polar orthorhombic (Pca21) Hf0.5Zr0.5O2 with Mg on 6.25% of the cation sites and Ta on 12.5% of the cation sites, stress-free, one quasi-random Hf13Zr13Ta4Mg2O64 cell, uniform polarization reversal through the tetragonal structure | LDA (remark: the same calculation in r2SCAN+rVV10 missed its lab check; the tetragonal structure is distorted; real films switch at far lower fields) | homogeneous-switching coercive field from the path's steepest slope, forward 10.6 MV/cm | intrinsic coercive field from the maximum slope of the switching path, backward 14.0 MV/cm
fluorinated (110) face of rutile-phase SnO2 carrying 9.3 fluorine atoms per square nanometer, reaction SnH3* + F* + H2(g) → SnH4* + HF(g) at a top Sn atom (originally bonded to 5 O and 1 F), 1.29 nm² cell | HSE06-D3(BJ)//r2SCAN+rVV10 (remark: not checked against measurements; a state may be metastable; sensitive to the slab's thickness; the last uptake includes an O atom's return to its site) | ΔE of ligand uptake 0.95 eV
ferroelectric LN (R3c, #161), Er-for-Nb substitution (Er(Nb)) | r2SCAN (remark: this charge state isn't settled) | distance between Er and its nearest neighbor O in the +3 charge state 2.08 Å | off-centre displacement of the Er atom at charge +3 0.27 Å | distance between Er and its nearest neighbor O in the +2 charge state 2.08 Å | off-centre displacement of the Er atom at charge +2 0.23 Å
clean β-Si3N4(0001) surface, C atom (in C6H18N3Si; bonded to 3 H and N; C-N 1.49 Å) of reacted SiH(NMe2)3 (split into C6H18N3Si (on N and Si) and H (on N)), coverage 0.67 per nm² | r2SCAN on r2SCAN+rVV10 geometries (remark: the surface is metastable, as it has a lower form; other products may be lower) | ground-state Bader charge of C 0.24 e | Bader charge on C in the core-hole state, including the charge of the hole -0.81 e | adsorbate's uptake of Bader electrons in response to core ionisation (overstates the charge transfer) 0.17